| crystal | system | method | remark | result |
|---|---|---|---|---|
| isolated slab with 6 metal-atom layers built from bulk non-polar Pbcn ZrO₂ in the (100) orientation | Miller indices referred to a 5.0 × 5.6 × 5.2 Å cell, 1 H₂O adsorbed per 29 Å² surface cell on each side | one-shot HSE06 on r2SCAN+rVV10 orbitals and geometries | not checked against measurements; the Pbcn crystal isn't quite a minimum; sensitive to the arrangement of H; the k-mesh can miss a band edge | bulk-referenced electron affinity (average of the two surfaces) 1.66 eV |
| a free-standing (100) film of 6 cation layers cut from monoclinic (P21/c) Hf0.5Zr0.5O2 | Hf and Zr in alternate planes, 1×2 cell, bare | one-shot HSE06 on r2SCAN+rVV10 orbitals and geometries | not checked against measurements; the k-mesh can miss a band edge | bulk-referenced electron affinity (average of the two surfaces) 3.12 eV |
| free-standing (111) slab of polar orthorhombic (Pca21) HfO₂ with 5 cation layers | polar axis along c, 1 H₂O adsorbed on each surface and 1 H⁺ transferred from the positive to the negative surface per 45 Å² cell | one-shot HSE06 on r2SCAN+rVV10 orbitals and geometries | not checked against measurements; sensitive to the arrangement of H; the k-mesh can miss a band edge | electron affinity χ of the positively poled surface, referenced to the bulk conduction band minimum 1.55 eV; electron affinity from the bulk CBM at the negative polar surface 0.90 eV |